Calculations on Ba3SrV2O8 (space group Amm2) with vdW-DF (remark: doubtful: the result may owe much to the strain of another method's geometry) yield a maximum local spin moment of 0.893 μ_B. With HSE06 hybrid DFT, we obtain for an In substitutional on Al (next to 4 As) in Al3 As3 Ga1 P1 (space group No. 38) (1 in 18) a calculated maximum gap around the Fermi energy of 1.931 eV and a calculated E_LUMO − E_HOMO of 1.931 eV. With DFT (PBEsol), we obtain for Au2 P1 Sr1 (space group No. 119) a formation energy per atom of -0.7 eV per atom. With DFT (PBEsol), we obtain for an In substitutional on Sn (site 4 of 8) in Au1 Cu1 Sn2 (space group No. 156) (1 in 24) a substitutional energy of 0.0 eV.